Computed values

CaPd$_{12}$ (P6/mmm, #191) by HISS -> density of states within about 0.4 eV of the Fermi level 0.785 states/eV per atom